Simulation summary

1. BaBiO3 (Pm-3m): MN12-SX DOS within ~0.2 eV of EF 0.122 states/eV per atom
2. hexagonal YPt2Sn (P63/mmc): LAK DOS within ~0.2 eV of EF 0.402 states/eV per atom
3. TiSnTaSe6 (P3m1): rVV10 DOS within ~0.2 eV of EF 0.380 states/eV per atom
4. monoclinic TiPd2Cu4 (C2/m), in the TiPd2Au4 lattice: r2SCAN DOS within ~0.2 eV of EF 0.463 states/eV per atom
5. Au2PbSb (P4/mmm): LDA DOS within ~0.2 eV of EF 0.447 states/eV per atom, Fermi-surface average of vF 11.02 10⁵ m/s
6. monoclinic ScInCS (P2/m), +1.5% [001] uniaxial strain: OFR2 DOS within ~0.2 eV of EF 0.149 states/eV per atom
7. Ba3SrAu2O (C2/m): TASK DOS within ~0.2 eV of EF 0.703 states/eV per atom
8. tetragonal Pt3AuCd4 (P4/mmm): BEEF-vdW DOS within ~0.2 eV of EF 0.274 states/eV per atom